Calculated properties

| Formula | Symmetry | Case | Method | Result | measured |
|---|---|---|---|---|---|
| dolomite-type BaTi(BO3)2 | R-3, rhombohedral | - | r²SCAN+rVV10 | wavenumber of the softest optical phonon 90 cm^-1; maximum zone-center phonon frequency with LO-TO splitting 1411 cm^-1; total width of the hyperbolic bands 429 cm^-1 | - |
| monoclinic LaTaO4 | P21/c | temperature: 300 | DFT (r2SCAN) | maximum directional lattice thermal conductivity at 300 K from the Boltzmann transport equation with r2SCAN 4.05 W/m·K; isotopically pure average lattice thermal conductivity at 300 K (r2SCAN, BTE) 2.84 W/m·K; relative weight of four-phonon processes in the scattering of heat-conducting phonons at 300 K (r2SCAN Boltzmann transport) 9 %; phonon mean free path at 50% cumulative lattice thermal conductivity at 300 K (BTE, r2SCAN) 8.8 nm | - |
| Li5Al3Si2As2 | I-4m2, tetragonal | - | hybrid DFT (HSE06) | total magnetic moment per atom 0.00 μB per atom | - |
| rutile SnO2 | P42/mnm | - | hybrid DFT (HSE06) | calculated E_gap 2.92 eV | band gap = 3.5 eV (n-type electrode) |
| Li2HfS3 | R-3, rhombohedral | gap: G0W0 | the Bethe-Salpeter equation (on r²SCAN's bands) | S1 exciton binding energy (BSE) 0.283 eV; energy difference ΔE between the first non-dark singlet state and the lowest singlet state 50 meV | - |
| Sr2Lu5As5 | I4/mmm, tetragonal | - | r²SCAN+rVV10 | mass per unit volume 7.15 g/cc; energy relative to competing phases 37 meV atom⁻¹; crystal binding energy relative to isolated atoms 4.90 eV/atom; Fermi-level density of states 0.22 per eV per atom | - |
| Ag4P2S7 | C2/c, monoclinic | - | a calculation of effective masses (r²SCAN on HSE06's structure, without spin-orbit coupling) | splitting between the spin-up and spin-down valence band maxima 0.00 eV | - |
| delta-Ni3Sb | - | - | DFT (r2SCAN) | mass per unit volume 9.87 g/cc; energy relative to competing phases 27 meV atom⁻¹; crystal binding energy relative to isolated atoms 4.23 eV/atom; Fermi-level density of states 0.70 per eV per atom | - |
| wurtz-stannite Ag2CdSnS4 | - | - | r²SCAN+rVV10 | enthalpy of formation -0.44 eV/atom | Ag2CdSnS4 (phase not stated): formation enthalpy = -383.3 kJ/mol (298 K) |
| IrTeI | Pmmn, orthorhombic | - | r²SCAN with spin-orbit coupling | signed inversion gap at the r2SCAN level (positive if normal, negative if inverted) -0.31 eV | - |
| BiSbOS2 | P21/m, monoclinic | - | r²SCAN+rVV10 | total magnetic moment per atom 0.00 μB per atom | - |
| LuInF6 | Fm-3m, cubic | - | hybrid DFT (HSE06) | calculated direct band gap 8.13 eV | - |
| SrAlF5 | I4/m, tetragonal | - | DFT (r2SCAN) | total magnetic moment per atom 0.00 μB per atom | - |
| SrPd2Ga | P63/mmc, hexagonal | - | DFT (r2SCAN) | lowest zone-centre optical mode frequency 38 cm^-1; maximum zone-center phonon frequency without the nonanalytic correction 201 cm^-1 | - |
| Ac2ScAlO6 | Fm-3m | - | DFT (r2SCAN) | high-frequency dielectric constant 4.45 | - |
| Ca4Ga3Si5 | Fmm2, orthorhombic | temperature: 300 | self-consistent phonons (a learned potential corrected by r²SCAN, on DFT's structure as the potential relaxed it when warm) | anharmonicity measure σ^A at 300 K without zero-point motion (SCPH, r2SCAN-corrected potential) 0.41 | - |